Calculated properties

r2SCAN predicts that monoclinic Sr5Si2N6 in C2/m has a nearest-neighbour Si–N distance of 1.75 Å and a nearest-neighbour Sr–N distance of 2.51 Å.
r2SCAN predicts that HfZrZn2 in P4/mmm has a nearest-neighbour Hf–Zn distance of 2.83 Å and a nearest-neighbour Zr–Zn distance of 2.89 Å.
r2SCAN gives orthorhombic La2ZnIn3 in Pmm2 a nearest-neighbour Zn–In distance of 2.71 Å, a shortest In–In distance of 2.87 Å, a nearest-neighbour La–In distance of 3.34 Å and a nearest-neighbour La–Zn distance of 3.39 Å.
r2SCAN gives tetragonal La2Ni3RhSb4 in P-4m2 a nearest-neighbour Ni–Sb distance of 2.52 Å, a nearest-neighbour Rh–Sb distance of 2.62 Å and a nearest-neighbour La–Ni distance of 3.33 Å.
r2SCAN+rVV10 predicts that trigonal Rb2NaGaCl6 in P-3m1 has a nearest-neighbour Ga–Cl distance of 2.38 Å, a nearest-neighbour Na–Cl distance of 2.69 Å and a nearest-neighbour Rb–Cl distance of 3.42 Å.
r2SCAN+rVV10 predicts that monoclinic KPb2ScCl8 in P2/m has a nearest-neighbour Sc–Cl distance of 2.49 Å, a nearest-neighbour Pb–Cl distance of 2.79 Å and a nearest-neighbour K–Cl distance of 2.99 Å.
r2SCAN+U gives tetragonal Sr2NiTaO6 in I4/m a nearest-neighbour Ni–O distance of 1.90 Å, a nearest-neighbour Ta–O distance of 1.97 Å and a nearest-neighbour Sr–O distance of 2.64 Å.
r2SCAN+U+rVV10 gives triclinic W2NI8 in P-1 a nearest-neighbour W–N distance of 1.83 Å and a nearest-neighbour W–I distance of 2.70 Å.
r2SCAN predicts that orthorhombic V5W6Mo in Immm has a nearest-neighbour V–W distance of 2.64 Å and a nearest-neighbour W–Mo distance of 2.68 Å.
r2SCAN gives orthorhombic Hg2Zn2O2(SO4)2·H2O in Pbcm a nearest-neighbour H–O distance of 0.99 Å, a nearest-neighbour S–O distance of 1.47 Å, a nearest-neighbour Hg–O distance of 2.03 Å and a nearest-neighbour Zn–O distance of 2.04 Å.
r2SCAN+U gives triclinic KMn2O4 in P-1 a nearest-neighbour Mn–O distance of 1.89 Å and a nearest-neighbour K–O distance of 2.67 Å.
r2SCAN predicts that trigonal KNaPtH6 in P312 has a nearest-neighbour Pt–H distance of 1.63 Å, a nearest-neighbour Na–H distance of 2.28 Å and a nearest-neighbour K–H distance of 2.64 Å.
r2SCAN predicts that monoclinic YAg2F6 in C2/m has a nearest-neighbour Ag–F distance of 2.20 Å and a nearest-neighbour Y–F distance of 2.24 Å.
r2SCAN gives hexagonal RhCu6Au2 in P6/mmm a shortest Cu–Cu distance of 2.37 Å, a shortest Au–Au distance of 2.64 Å and a shortest Rh–Rh distance of 2.64 Å.
r2SCAN predicts that KSc2InS4 in P-6m2 has a nearest-neighbour Sc–S distance of 2.60 Å, a nearest-neighbour K–S distance of 3.13 Å and a nearest-neighbour In–S distance of 3.15 Å.
r2SCAN gives orthorhombic CsRbPb2F6 in Amm2 a nearest-neighbour Pb–F distance of 2.25 Å, a nearest-neighbour Rb–F distance of 2.82 Å and a nearest-neighbour Cs–F distance of 2.94 Å.
r2SCAN predicts that Li2NbO3 in Immm has a nearest-neighbour Nb–O distance of 2.00 Å.
r2SCAN gives tetragonal CrMnIr6 in P4/mmm a shortest Ir–Ir distance of 2.67 Å, a nearest-neighbour Cr–Ir distance of 2.68 Å and a nearest-neighbour Mn–Ir distance of 2.69 Å.
r2SCAN+U gives tetragonal Ba2CaCr2O6 in I4/mmm a nearest-neighbour Cr–O distance of 1.90 Å, a nearest-neighbour Ca–O distance of 2.49 Å and a nearest-neighbour Ba–O distance of 2.75 Å.
r2SCAN predicts that tetragonal LaCu2Al2 in I4/mmm has a nearest-neighbour Cu–Al distance of 2.47 Å and a nearest-neighbour La–Cu distance of 3.29 Å.
r2SCAN gives FeZrTe in F-43m a nearest-neighbour Fe–Te distance of 2.62 Å and a nearest-neighbour Fe–Zr distance of 2.62 Å.
r2SCAN predicts that monoclinic FePt2Cu2 in C2/m has a nearest-neighbour Fe–Pt distance of 2.58 Å and a shortest Cu–Cu distance of 2.60 Å.
r2SCAN+rVV10 predicts that monoclinic C2HAgN4O2 in P21/c has a nearest-neighbour C–H distance of 1.08 Å, a nearest-neighbour O–N distance of 1.23 Å, a nearest-neighbour C–N distance of 1.33 Å and a nearest-neighbour Ag–N distance of 2.23 Å.
r2SCAN+rVV10 gives tetragonal Cs2NaNpCl6 in I4/m a nearest-neighbour Na–Cl distance of 2.71 Å, a nearest-neighbour Np–Cl distance of 2.72 Å and a nearest-neighbour Cs–Cl distance of 3.60 Å.